Simulation summary

We ran HSE03 on Pb₂CdSn₂S₅ (112̄0) (R3̄m) (8.1 Å thick film) and found that its calculated band gap is 1.6 eV.
We ran HSE on the (110) surface of HgGeSb2 (I-42d) (9.0 Å film) and found that its calculated band gap is 0.3 eV.
When CoCu₃ (010) (C2/m) (7.4 Å thick film) is calculated with WC, the calculated band gap is 0.0 eV.
We ran HISS on a 2D sheet of YSI (Pmmn) (2-layer stack) and found that its calculated band gap is 4.2 eV.
When the (10-10) surface of Y3Ag3Si2Ge (P-62m) (6.0 Å film) is calculated with HSE, the calculated band gap is 0.0 eV.
When LaMnTiGe₂ (100) (I4̄m2) (4.1 Å thick film) is calculated with GGA-PBEsol (remark: doubtful), the calculated band gap is 0.0 eV.
When Ge₂TeSe₄S₂ (Cm) is calculated with r²SCAN+rVV10, the calculated band gap is 0.0 eV.
We ran r²SCAN on NbWGe2Si2 (C2/m) and found that its calculated band gap is 0.0 eV.
We ran HISS on Mn2Ga (Fmmm) and found that its calculated band gap is 0.0 eV. Experiment gives Mn2Ga (tetragonal DO22, I4/mmm) a band gap of 0 eV (a metal, no gap).
We ran TM on Ca₆PdAu₅ (Cmmm) and found that its calculated band gap is 0.0 eV.
When PdAg₄Sn (010) (C2/m) (4.3 Å thick film) is calculated with HSE, the calculated band gap is 0.0 eV.
We ran HSE on orthorhombic ZnSnN₂ (Pna2₁) and found that its calculated band gap is 1.4 eV.
We ran r²SCAN on the (100) surface of Y2IrSi2 (P4/mbm) (12.9 Å film) and found that its calculated band gap is 0.0 eV.
We ran HSE on the (110) surface of CaRhN (P4/mmm) (12.6 Å film) and found that its calculated band gap is 0.0 eV.
When Sr₂SnSb₂ (100) (P4/mbm) (4.1 Å thick film) is calculated with LDA, the calculated band gap is 0.0 eV.
We ran GGA-PBEsol on Y2CuS (P21/m) and found that its calculated band gap is 0.0 eV.